DFT results

Formula  Case  Method  Remark  Removal energy at the easiest site found, with any ligands taken from the surface [eV]
H-passivated Si(110) (one H per top Si atom) in which 7.2 H/nm² have been swapped for Cl  removal of one surface atom as SiCl(g), surface unit cell of 1.25 nm²  r2SCAN+rVV10  not checked against measurements; an upper bound  5.23
initially bare Ru(0001), after adsorbing 4.0 Br per nm²  removal of one surface atom as RuBr3(g), 0.76 nm² cell  r2SCAN+rVV10  not checked against measurements; an upper bound  10.19
4H-SiC(0001), with one OH on each top Si atom, after replacing 1.0 OH per nm² by F  removal of one surface atom as SiF(g), 0.98 nm² cell  RPBE//r2SCAN+rVV10  not checked against measurements; an upper bound; on the hexagonally stacked one of this polytype's two terraces; the starting surface has a lower form  8.38
platinum (110) surface, bare before adsorption, with 13.8 × 10¹⁴ Cl atoms/cm² adsorbed  removal of one surface atom as PtCl4(g), surface unit cell of 0.87 nm²  RPBE//r2SCAN+rVV10  not checked against measurements; a rebuilt layer, which a real surface needn't reach; an upper bound  0.77